* HfF4 adsorbed on dried amorphous SiO2, with strained, exposed Si and 1.4 free OH per nm², coverage 0.69 per nm², intact: rev-vdW-DF2//r²SCAN+rVV10 (remark: the same calculation in r2SCAN+rVV10 missed its lab check; partly dissociated, with a bond stretched by over 18%; one small patch, and a learned potential made the glass; the surface is metastable, as it has a lower form; at best metastable, as a reacted form is lower in r2SCAN+rVV10) adsorption energy (negative if bound) -2.04 eV
* AlMe2Cl adsorbed on bare monoclinic HfO2(-111), coverage 0.76 per nm², intact: HSE06-D3//r²SCAN+rVV10 (remark: not checked against measurements; counts from the monomer, though the vapour can be largely dimers) adsorption energy (negative if bound) -3.08 eV
* SiMe3(NH2) adsorbed on hydroxylated α-Al2O3(0001), with 15.3 bridging OH per nm², coverage 0.73 per nm², intact: RPBE-D3//r²SCAN+rVV10 (remark: not checked against measurements) adsorption energy (negative if bound) -0.74 eV
* HCl on 1 ML H-capped Si(110) (one H atop each top Si), coverage 0.80 per nm², intact: HSE06-D3//r²SCAN+rVV10 (remark: not checked against measurements) adsorption energy (negative if bound) -0.17 eV